formula, symmetry, case, method, remark, result
BN, F-43m, "Be on B's site next to C on N's site, in its lowest form at each charge", hybrid DFT (HSE06), the pair may not be bound; not checked against measurements, "V_rel (q = -2, EF = VBM) 5.4 Å^3; relaxation volume for q = -2, EF at the CBM 4.3 Å^3; biaxial strain coefficient of the formation energy ((001) plane, tensile strain positive) in charge state -2, Fermi energy at the valence-band maximum -211 meV/%; strain derivative of the defect formation energy under uniaxial tension along [110], charge state -2, Fermi level at the VBM -107 meV/%"
niobium nitride (Nb4N3), No. 139, "B interstitial (B_i), most stable site, B next to 6 Nb", DFT (r2SCAN), "rough, from a coarse k-mesh", relaxation volume ΔV_rel 5.4 Å^3
4H-SiC, P63mc, "B on Si's site next to C on Si's site, in its lowest form at each charge", DD-r2SCAN, not checked against measurements, "V_rel (q = +1, EF = VBM) -12.6 Å^3; relaxation volume for q = +1, EF at the CBM -12.1 Å^3; biaxial strain coefficient of the formation energy ((001) plane, tensile strain positive) in charge state +1, Fermi energy at the valence-band maximum 289 meV/%; minimum ∂E_form/∂ε over orientations, uniaxial tension along [100] with lateral relaxation, charge state +1, Fermi level at Ev 49 meV/%; upper limit over orientations of the formation energy vs. tensile strain slope, uniaxial stress along [100], charge +1, Fermi energy at the valence band edge 170 meV/%"
zinc-blende GaP, F-43m, "Sc on Ga's site next to a vacancy of Ga, in the lowest form on its migration path", hybrid DFT (HSE06), a rival form or path lies close; not checked against measurements, "V_rel (q = -3, EF = VBM) -1.3 Å^3; relaxation volume for q = -3, EF at the CBM 8.4 Å^3"
sapphire (alumina), -, "complex of a La-for-Al substitution and a Mg-for-Al substitution (LaAl–MgAl), in its lowest form at each charge", hybrid DFT (HSE06), not checked against measurements, relaxation volume in charge state 0 21.3 Å^3
HfZrO4 (HZO), No. 7, "complex of a Ga-for-Hf substitution and a Ta-for-Hf substitution (GaHf–TaHf), an ordered alloy, in its lowest form at each charge", DFT (r2SCAN), not checked against measurements, "V_rel (q = -1, EF = VBM) -1.5 Å^3; relaxation volume for q = -1, EF at the CBM -3.6 Å^3"
zinc-blende indium phosphide, No. 216, "complex of a Sn-for-In substitution and the H interstitial (Sn_In–H_i), in its lowest form at each charge", hybrid DFT (HSE06), -, "relaxation volume in charge state 0 9.0 Å^3; slope of the defect formation energy versus biaxial strain in the (001) plane (tensile positive) for charge state 0 -36 meV/%; rate of change of the formation energy with uniaxial-stress tensile strain along [110], q = 0, lowest value over orientations -38 meV/%; highest slope of formation energy vs. tensile strain among defect orientations, uniaxial stress along [110], charge 0 2 meV/%"
ferroelectric orthorhombic hafnium oxide, -, "complex of a N-for-O substitution and a Sr-for-Hf substitution (NO–SrHf), in its lowest form at each charge", hybrid DFT (HSE06), not checked against measurements, "V_rel (q = +1, EF = VBM) 18.3 Å^3; relaxation volume for q = +1, EF at the CBM 19.7 Å^3; biaxial strain coefficient of the formation energy ((001) plane, tensile strain positive) in charge state +1, Fermi energy at the valence-band maximum -396 meV/%; strain derivative of the defect formation energy under uniaxial tension along [100], charge state +1, Fermi level at the VBM -62 meV/%"
α-germanium, -, "P-vacancy complex (PGe–VGe), in its lowest form at each charge", DD-r2SCAN, the spin is unsure, "V_rel (q = -1, EF = VBM) -19.6 Å^3; relaxation volume for q = -1, EF at the CBM -27.3 Å^3; biaxial strain coefficient of the formation energy ((001) plane, tensile strain positive) in charge state -1, Fermi energy at the valence-band maximum 117 meV/%; minimum ∂E_form/∂ε over orientations, uniaxial tension along [110] with lateral relaxation, charge state -1, Fermi level at Ev 17 meV/%; upper limit over orientations of the formation energy vs. tensile strain slope, uniaxial stress along [110], charge -1, Fermi energy at the valence band edge 98 meV/%"
cubic BAs, F-43m, "Be on B's site next to interstitial H, in its lowest form at each charge", hybrid DFT (HSE06), not checked against measurements, "relaxation volume in charge state 0 9.4 Å^3; biaxial strain coefficient of the defect formation energy ((001) plane, tensile positive), lowest value over all orientations, charge state 0 -135 meV/%; upper bound over defect orientations of the formation energy change per unit tensile biaxial strain in the (001) plane, defect charge 0 -122 meV/%; rate of change of the formation energy with uniaxial-stress tensile strain along [110], q = 0, lowest value over orientations -72 meV/%; highest slope of formation energy vs. tensile strain among defect orientations, uniaxial stress along [110], charge 0 -47 meV/%"
w-aluminum nitride, -, "complex of a Hf-for-Al substitution and an Y-for-Al substitution (HfAl–YAl), in its lowest form at each charge", DFT (r2SCAN), not checked against measurements, "V_rel (q = -1, EF = VBM) 22.8 Å^3; relaxation volume for q = -1, EF at the CBM 16.1 Å^3; biaxial strain coefficient of the formation energy ((001) plane, tensile strain positive) in charge state -1, Fermi energy at the valence-band maximum -676 meV/%; minimum ∂E_form/∂ε over orientations, uniaxial tension along [100] with lateral relaxation, charge state -1, Fermi level at Ev -246 meV/%; upper limit over orientations of the formation energy vs. tensile strain slope, uniaxial stress along [100], charge -1, Fermi energy at the valence band edge -239 meV/%"
ZrSiO4 (zirconium silicate), No. 141, "complex of a F-for-O substitution and a vacancy on the Zr sublattice (FO–VZr), in its lowest form at each charge", hybrid DFT (HSE06), not checked against measurements, "V_rel (q = -3, EF = VBM) 10.4 Å^3; relaxation volume for q = -3, EF at the CBM -2.8 Å^3; biaxial strain coefficient of the formation energy ((001) plane, tensile strain positive) in charge state -3, Fermi energy at the valence-band maximum -116 meV/%; minimum ∂E_form/∂ε over orientations, uniaxial tension along [100] with lateral relaxation, charge state -3, Fermi level at Ev -64 meV/%; upper limit over orientations of the formation energy vs. tensile strain slope, uniaxial stress along [100], charge -3, Fermi energy at the valence band edge -47 meV/%"